formula	case	theory	remark	isotropic hyperfine parameter a for In-115 [MHz]	smallest-magnitude principal value of the ¹¹⁵In hyperfine tensor [MHz]	principal value of A(¹¹⁵In) with the second-largest magnitude [MHz]	¹¹⁵In hyperfine interaction along the principal axis of strongest coupling [MHz]
low-density a-InGaZnO₄ model with ρ = 5.24 g·cm⁻³	In atom (neighbours O at 2.03, 2.09, 2.14, 2.19 and 2.34 Å; H at 2.29 Å; nearest metal Ga at 2.99 Å; 2.29 Å from the defect) at interstitial H (charge 0; as H on metal; nearest metals In at 2.3 Å, Ga at 3.1 Å, In at 3.1 Å, Zn at 3.2 Å and In at 3.2 Å)	r2SCAN	a learned potential made the glass; this method's Ga and In couplings were 30 to 70% too small in two measured radicals; the isotropic part lacks core polarization; this form is never the stable one in HSE06	-272	-251	-283	-283